Computed values

Q: What does a switching path (energies and Berry phases in r2SCAN) give for monoclinic Ca<sub>2</sub>SrC<sub>3</sub>S [#4]?
A: The ideal switching field is 27.8 MV/cm.

Task: estimate the a symmetry test for polarity (on r2SCAN's structure) result for monoclinic GeF<sub>3</sub> [#14].
Answer: ideal switching field 0.0 MV/cm

Task: estimate the a switching path (energies and Berry phases in r2SCAN) result for NbOBr2 [C2].
Answer: ideal switching field 1.6 MV/cm

Q: What does a switching path give for monoclinic TlOH·H<sub>2</sub>O [#7]?
A: The ideal switching field is 19.0 MV/cm.

Task: estimate the a switching path (energies and Berry phases in r2SCAN) result for rhombohedral MoNa<sub>3</sub>O<sub>3</sub>F<sub>3</sub> [#146].
Answer: ideal switching field 114.0 MV/cm

Task: estimate the a symmetry test for polarity (on r2SCAN+U's structure) result for cubic FeTl<sub>3</sub>F<sub>6</sub> [#225].
Answer: ideal switching field 0.0 MV/cm

Q: What does a switching path (energies and Berry phases in r2SCAN) give for monoclinic LaCsGeTe<sub>4</sub> [#4]?
A: The ideal switching field is 10.1 MV/cm.

Q: What does a switching path (energies and Berry phases in r2SCAN+rVV10) give for orthorhombic CaTlBr<sub>2</sub>Cl [#38]?
A: The ideal switching field is 7.9 MV/cm.

Q: What does a symmetry test for polarity (on r2SCAN's structure) give for dreyerite (VBiO<sub>4</sub>)?
A: The ideal switching field is 0.0 MV/cm.

Task: estimate the a switching path (energies and Berry phases in r2SCAN) result for hexagonal Al<sub>3</sub>BC<sub>3</sub> [#185].
Answer: ideal switching field 4.4 MV/cm

Q: What does a switching path (energies and Berry phases in r2SCAN) give for rhombohedral TaDyPb<sub>2</sub>O<sub>6</sub> [#146]?
A: The ideal switching field is 4.9 MV/cm.

Q: What does a switching path (energies and Berry phases in r2SCAN) give for orthorhombic VLi<sub>3</sub>S<sub>4</sub> [#31]?
A: The ideal switching field is 42.8 MV/cm.